Computed values

Within r²SCAN+rVV10, La₂TeI₂ (R3̄m) is found to have a wavelength (dip in reflectance) of 400 nm and a reflectance (dip in reflectance) of 8 %.
Within r2SCAN meta-GGA, TiNbCP (P6₃mc) is found to have a wavelength (dip in reflectance) of 420 nm and a reflectance (dip in reflectance) of 46 %.
Sr₃Rh₄Sb₄ (Immm) was studied in r2SCAN meta-GGA, where its wavelength (dip in reflectance) equals 490 nm and its reflectance (dip in reflectance) equals 41 %.
Ba2PdAu4Ge3 (P-4m2) was studied in r2SCAN meta-GGA, where its wavelength (dip in reflectance) equals 690 nm and its reflectance (dip in reflectance) equals 44 %.
AgAu₃Zn₄ (R3̄m) was studied in r2SCAN meta-GGA, where its wavelength (dip in reflectance) equals 490 nm and its reflectance (dip in reflectance) equals 62 %.
HfIrGe (P6̄2m) was studied in r2SCAN meta-GGA, where its wavelength (dip in reflectance) equals 560 nm and its reflectance (dip in reflectance) equals 44 %.
La₄Ru₂Zn (R3̄m) was studied in r2SCAN meta-GGA, where its wavelength (dip in reflectance) equals 660 nm and its reflectance (dip in reflectance) equals 49 %.
TaIr2Zn (Pmmm) was studied in r2SCAN meta-GGA, where its wavelength (dip in reflectance) equals 480 nm and its reflectance (dip in reflectance) equals 50 %.
Within r2SCAN meta-GGA, Ta₂Fe₃Si (P6₃/mmc) is found to have a wavelength (dip in reflectance) of 550 nm and a reflectance (dip in reflectance) of 53 %.
Ti₈FeNi₃ (P4/mmm) was studied in r2SCAN meta-GGA, where its wavelength (dip in reflectance) equals 430 nm and its reflectance (dip in reflectance) equals 50 %.
SrAg₂InGe (Imm2) was studied in r2SCAN meta-GGA, where its wavelength (dip in reflectance) equals 720 nm and its reflectance (dip in reflectance) equals 45 %.
Within r²SCAN+rVV10, NiCo2Te6 (P-31m) is found to have a wavelength (dip in reflectance) of 670 nm and a reflectance (dip in reflectance) of 53 %.